First-principles data

Ba2GeSe4 [Ama2] by r2SCAN+rVV10 -> electron effective mass along the c axis 0.42 m₀, me* along a 0.52 m₀, electron effective mass along the b axis 0.72 m₀
PbNa₂RbF₈ [P2/m, no. 10] by r2SCAN -> me* at 3° from the (100) plane normal 16 m₀, electron effective mass me* at 3° from c 50 m₀
Cu₂DyGdO₂Se₂ [P4mm, no. 99] by r2SCAN -> mn* parallel to the (001) plane 0.25 m₀, electron effective mass along the c axis 0.42 m₀
Li3InAs2 [Ibam] by r2SCAN -> electron effective mass along the b axis 0.28 m₀, electron effective mass along the c axis 0.34 m₀, me* along a 0.39 m₀
CeAsO₃ [P2₁/m, no. 11] by r2SCAN+U -> me* at 13° from the (100) plane normal 5.9 m₀, electron effective mass along the b axis 6.6 m₀, electron effective mass me* at 13° from c 9.3 m₀
PuLi₂Na₃O₆ [C2/m, no. 12] by r2SCAN -> electron effective mass along the b axis 6.3 m₀, me* (3° from [100]) 8.2 m₀, effective mass of electrons at an angle of 3° to the normal of the ab plane 24 m₀
orthorhombic TiSm₂O₅ by r2SCAN -> electron effective mass along the b axis 1.6 m₀, electron effective mass along the c axis 1.9 m₀
Pb₂O₃ [Cmcm, no. 63] by r2SCAN+rVV10 -> electron effective mass along the b axis 0.42 m₀, electron effective mass along the c axis 0.61 m₀, me* along a 0.62 m₀
C₆H₁₁N₃O₆ [P1̄, no. 2] by r2SCAN+rVV10 -> effective mass of electrons at an angle of 5° to the normal of the ab plane 4.8 m₀, me* at 6° from b 11 m₀
PrV₂O₉I [Pbcm, no. 57] by r2SCAN -> electron effective mass along the c axis 1.8 m₀, me* along a 50 m₀
Fe₃Cr₂TiP₆O₂₄ [P1, no. 1] by r2SCAN+U -> electron effective mass me* at 3° from c 3.7 m₀, me* at 23° from the (100) plane normal 20 m₀, effective mass of electrons (5° from the normal to the a–c plane) 45 m₀
NpRh₂Tl₂S₆ [C2/m, no. 12] by r2SCAN -> me* (13° from [101̄]) 0.24 m₀, electron effective mass along the b axis 1.1 m₀, me* at 20° from the (100) plane normal 1.1 m₀